{"formula": "Mg-In-Ga compound Mg4In5Ga", "sg": "P4/mmm, No. 123", "xc": "DFT (r2SCAN)", "principal EFG component Vzz at the Ga site [×10²¹ V/m²]": -1.11, "ηQ(Ga)": 0.00, "Ga quadrupolar coupling magnitude [MHz]": 4.60, "frequency of the uppermost Ga NQR line [MHz]": 2.30}
{"formula": "tungsten ruthenium phosphide (WRu2P)", "sg": "P4/mmm, No. 123", "xc": "DFT (r2SCAN)", "principal EFG component Vzz at the W site [×10²¹ V/m²]": 5.26, "ηQ(W)": 0.00, "principal EFG component Vzz at the Ru site [×10²¹ V/m²]": -1.76, "ηQ(Ru)": 0.00, "Ru quadrupolar coupling magnitude [MHz]": 19.6, "frequency of the uppermost Ru NQR line [MHz]": 5.88}
{"formula": "Ti2Ta4Si3C3", "sg": "C2/c, No. 15", "xc": "DFT (r2SCAN)", "principal EFG component Vzz at the Ti site [×10²¹ V/m²]": -0.36, "ηQ(Ti)": 0.54, "Ti quadrupolar coupling magnitude [MHz]": 2.15, "frequency of the uppermost Ti NQR line [MHz]": 0.446}
{"formula": "BaEuCu2Te2F2", "sg": "P4mm, No. 99", "xc": "DFT (r2SCAN)", "principal EFG component Vzz at the F site [×10²¹ V/m²]": 1.37, "ηQ(F)": 0.97}
{"formula": "Ni2InTe", "sg": "Pbcm", "xc": "DFT (r2SCAN)", "principal EFG component Vzz at the In site [×10²¹ V/m²]": 7.21, "ηQ(In)": 0.81, "In quadrupolar coupling magnitude [MHz]": 135, "frequency of the uppermost In NQR line [MHz]": 21.2, "principal EFG component Vzz at the Te site [×10²¹ V/m²]": 2.81, "ηQ(Te)": 0.41}
{"formula": "Ca-Ir-Pd compound Ca4IrPd", "sg": "C2/c, No. 15", "xc": "DFT (r2SCAN)", "principal EFG component Vzz at the Pd site [×10²¹ V/m²]": 4.20, "ηQ(Pd)": 0.74, "Pd quadrupolar coupling magnitude [MHz]": 67.0, "frequency of the uppermost Pd NQR line [MHz]": 18.5}
{"formula": "Ba6SrZr(BO3)6", "sg": "R-3, No. 148", "xc": "DFT (r2SCAN)", "principal EFG component Vzz at the B site [×10²¹ V/m²]": 2.59, "ηQ(B)": 0.36, "B quadrupolar coupling magnitude [MHz]": 2.55, "frequency of the uppermost B NQR line [MHz]": 1.30}
{"formula": "rubidium bismuth copper bromide (Rb2BiCuBr6)", "sg": "Fm-3m, No. 225", "xc": "r2SCAN+rVV10", "principal EFG component Vzz at the Rb site [×10²¹ V/m²]": 0.00, "principal EFG component Vzz at the Bi site [×10²¹ V/m²]": 0.00, "principal EFG component Vzz at the Cu site [×10²¹ V/m²]": 0.00, "principal EFG component Vzz at the Br site [×10²¹ V/m²]": 28.3, "ηQ(Br)": 0.00, "Br quadrupolar coupling magnitude [MHz]": 211}
{"formula": "C6H18N2O10Te2V2", "sg": "P2_1/c, No. 14", "xc": "r2SCAN+U+rVV10", "principal EFG component Vzz at the N site [×10²¹ V/m²]": -2.90, "ηQ(N)": 0.26, "N quadrupolar coupling magnitude [MHz]": 1.43, "frequency of the uppermost N NQR line [MHz]": 1.17, "principal EFG component Vzz at the V site [×10²¹ V/m²]": 5.99, "ηQ(V)": 0.57}
{"formula": "Zr2CuGe", "sg": "P21/m", "xc": "DFT (r2SCAN)", "principal EFG component Vzz at the Cu site [×10²¹ V/m²]": -1.19, "ηQ(Cu)": 0.89, "Cu quadrupolar coupling magnitude [MHz]": 6.35, "frequency of the uppermost Cu NQR line [MHz]": 3.56, "principal EFG component Vzz at the Ge site [×10²¹ V/m²]": -0.87, "ηQ(Ge)": 0.49}
{"formula": "Ba-Pd-Au compound Ba2Pd2Au15", "sg": "R-3m, No. 166", "xc": "DFT (r2SCAN)", "principal EFG component Vzz at the Ba site [×10²¹ V/m²]": 4.44, "ηQ(Ba)": 0.00, "Ba quadrupolar coupling magnitude [MHz]": 25.3, "frequency of the uppermost Ba NQR line [MHz]": 12.7, "principal EFG component Vzz at the Pd site [×10²¹ V/m²]": 3.41, "ηQ(Pd)": 0.00}
{"formula": "potassium titanium molybdenum oxide (K2TiMo3O12)", "sg": "R-3m, No. 166", "xc": "DFT (r2SCAN)", "principal EFG component Vzz at the K site [×10²¹ V/m²]": -0.061, "ηQ(K)": 0.00, "K quadrupolar coupling magnitude [MHz]": 0.089, "frequency of the uppermost K NQR line [MHz]": 0.044, "principal EFG component Vzz at the Ti site [×10²¹ V/m²]": -0.87, "ηQ(Ti)": 0.00}
{"formula": "Cu3Zn(P2O7)2", "sg": "P2_1/c, No. 14", "xc": "r2SCAN+U", "principal EFG component Vzz at the Zn site [×10²¹ V/m²]": -16.8, "ηQ(Zn)": 0.23, "Zn quadrupolar coupling magnitude [MHz]": 49.5, "frequency of the uppermost Zn NQR line [MHz]": 14.7}
{"formula": "cesium potassium ruthenium chloride (Cs2KRuCl6)", "sg": "Fm-3m, No. 225", "xc": "r2SCAN+rVV10", "principal EFG component Vzz at the Cl site [×10²¹ V/m²]": 14.6, "ηQ(Cl)": 0.18, "Cl quadrupolar coupling magnitude [MHz]": 28.9, "frequency of the uppermost Cl NQR line [MHz]": 14.5}
{"formula": "Y-Co-Zn compound Y4Co3Zn", "sg": "Pmm2, No. 25", "xc": "DFT (r2SCAN)", "principal EFG component Vzz at the Zn site [×10²¹ V/m²]": 4.82, "ηQ(Zn)": 0.62, "Zn quadrupolar coupling magnitude [MHz]": 14.2, "frequency of the uppermost Zn NQR line [MHz]": 4.01}
{"formula": "Mg2Si2As3P", "sg": "C2, No. 5", "xc": "DFT (r2SCAN)", "principal EFG component Vzz at the P site [×10²¹ V/m²]": -6.81, "ηQ(P)": 0.91}
{"formula": "Y-Cu-Ga compound Y3CuGa3", "sg": "C2/m, No. 12", "xc": "DFT (r2SCAN)", "principal EFG component Vzz at the Cu site [×10²¹ V/m²]": 3.47, "ηQ(Cu)": 0.21, "Cu quadrupolar coupling magnitude [MHz]": 18.4, "frequency of the uppermost Cu NQR line [MHz]": 9.29}
{"formula": "calcium chromium sulfide (CaCr2S4)", "sg": "Imma, No. 74", "xc": "DFT (r2SCAN)", "principal EFG component Vzz at the Ca site [×10²¹ V/m²]": -1.34, "ηQ(Ca)": 0.12, "Ca quadrupolar coupling magnitude [MHz]": 1.32, "frequency of the uppermost Ca NQR line [MHz]": 0.282}
{"formula": "Be4B6O12S", "sg": "I-43m, No. 217", "xc": "DFT (r2SCAN)", "principal EFG component Vzz at the Be site [×10²¹ V/m²]": -0.012, "ηQ(Be)": 0.00, "Be quadrupolar coupling magnitude [MHz]": 0.015, "frequency of the uppermost Be NQR line [MHz]": 0.007, "principal EFG component Vzz at the B site [×10²¹ V/m²]": 0.022, "ηQ(B)": 0.00}
{"formula": "titanium vanadium gallium nitride (Ti2V4Ga3N3)", "sg": "C2/c, No. 15", "xc": "DFT (r2SCAN)", "principal EFG component Vzz at the Ti site [×10²¹ V/m²]": 0.46, "ηQ(Ti)": 0.08, "Ti quadrupolar coupling magnitude [MHz]": 2.75, "frequency of the uppermost Ti NQR line [MHz]": 0.589}
{"formula": "potassium lithium scandium chloride (K2LiScCl6)", "sg": "P2_1/c, No. 14", "xc": "r2SCAN+rVV10", "principal EFG component Vzz at the K site [×10²¹ V/m²]": 0.73, "ηQ(K)": 0.68, "K quadrupolar coupling magnitude [MHz]": 1.07, "frequency of the uppermost K NQR line [MHz]": 0.574, "principal EFG component Vzz at the Li site [×10²¹ V/m²]": -0.007, "ηQ(Li)": 0.47}
{"formula": "Sr-Zn-Bi compound Sr5Zn2Bi", "sg": "I4/mcm, No. 140", "xc": "DFT (r2SCAN)", "principal EFG component Vzz at the Zn site [×10²¹ V/m²]": 1.95, "ηQ(Zn)": 0.11, "Zn quadrupolar coupling magnitude [MHz]": 5.76, "frequency of the uppermost Zn NQR line [MHz]": 1.72, "principal EFG component Vzz at the Bi site [×10²¹ V/m²]": 14.1, "ηQ(Bi)": 0.00}
{"formula": "La-Ir-Zn-In compound La2IrZnIn", "sg": "P2_1/m, No. 11", "xc": "DFT (r2SCAN)", "principal EFG component Vzz at the Zn site [×10²¹ V/m²]": -4.41, "ηQ(Zn)": 0.89, "Zn quadrupolar coupling magnitude [MHz]": 13.0, "frequency of the uppermost Zn NQR line [MHz]": 3.50, "principal EFG component Vzz at the In site [×10²¹ V/m²]": 5.74, "ηQ(In)": 0.05}
{"formula": "FeP4O11", "sg": "P21/c", "xc": "r2SCAN+U", "principal EFG component Vzz at the Fe site [×10²¹ V/m²]": 19.9, "ηQ(Fe)": 0.03}
{"formula": "Sr-Pd-Ag compound SrPd2Ag3", "sg": "P6/mmm, No. 191", "xc": "DFT (r2SCAN)", "principal EFG component Vzz at the Sr site [×10²¹ V/m²]": 7.24, "ηQ(Sr)": 0.00, "Sr quadrupolar coupling magnitude [MHz]": 53.4, "frequency of the uppermost Sr NQR line [MHz]": 8.90, "principal EFG component Vzz at the Pd site [×10²¹ V/m²]": -4.92, "ηQ(Pd)": 0.00}
{"formula": "LiBaSbS3", "sg": "Pbam, No. 55", "xc": "r2SCAN+rVV10", "principal EFG component Vzz at the Li site [×10²¹ V/m²]": 0.08, "ηQ(Li)": 0.94, "Li quadrupolar coupling magnitude [MHz]": 0.077, "frequency of the uppermost Li NQR line [MHz]": 0.044}
{"formula": "MnZnSn4", "sg": "I4/mcm", "xc": "DFT (r2SCAN)", "principal EFG component Vzz at the Mn site [×10²¹ V/m²]": 1.09, "ηQ(Mn)": 0.00, "Mn quadrupolar coupling magnitude [MHz]": 8.68, "frequency of the uppermost Mn NQR line [MHz]": 2.60, "principal EFG component Vzz at the Zn site [×10²¹ V/m²]": -3.63, "ηQ(Zn)": 0.00}
{"formula": "HfOSCl6", "sg": "P2_1/c, No. 14", "xc": "r2SCAN+rVV10", "principal EFG component Vzz at the Hf site [×10²¹ V/m²]": 6.40, "ηQ(Hf)": 0.23, "Hf quadrupolar coupling magnitude [MHz]": 521, "frequency of the uppermost Hf NQR line [MHz]": 111, "principal EFG component Vzz at the O site [×10²¹ V/m²]": 13.0, "ηQ(O)": 0.14}
{"formula": "LiSr3BiO6", "sg": "C2/c", "xc": "DFT (r2SCAN)", "principal EFG component Vzz at the Li site [×10²¹ V/m²]": 0.099, "ηQ(Li)": 0.54, "Li quadrupolar coupling magnitude [MHz]": 0.096, "frequency of the uppermost Li NQR line [MHz]": 0.050, "principal EFG component Vzz at the Bi site [×10²¹ V/m²]": 1.75, "ηQ(Bi)": 0.53}
{"formula": "NaGaSi3O8", "sg": "P-1", "xc": "DFT (r2SCAN)", "principal EFG component Vzz at the Na site [×10²¹ V/m²]": 1.21, "ηQ(Na)": 0.67, "Na quadrupolar coupling magnitude [MHz]": 3.04, "frequency of the uppermost Na NQR line [MHz]": 1.63, "principal EFG component Vzz at the Ga site [×10²¹ V/m²]": -2.94, "ηQ(Ga)": 0.96}
{"formula": "MnSbSe4", "sg": "P2/m", "xc": "r2SCAN+rVV10", "principal EFG component Vzz at the Mn site [×10²¹ V/m²]": 0.83, "ηQ(Mn)": 0.83, "Mn quadrupolar coupling magnitude [MHz]": 6.65, "frequency of the uppermost Mn NQR line [MHz]": 1.81, "principal EFG component Vzz at the Sb site [×10²¹ V/m²]": 2.38, "ηQ(Sb)": 0.39}
{"formula": "La4ScTe5", "sg": "I4/mmm", "xc": "r2SCAN+rVV10", "principal EFG component Vzz at the Sc site [×10²¹ V/m²]": -2.95, "ηQ(Sc)": 0.00, "Sc quadrupolar coupling magnitude [MHz]": 15.7, "frequency of the uppermost Sc NQR line [MHz]": 3.37}